Formula, Symmetry, Method, Incompressibility [GPa]
hexagonal LaNi₂Ga, No. 194, PBEsol, 93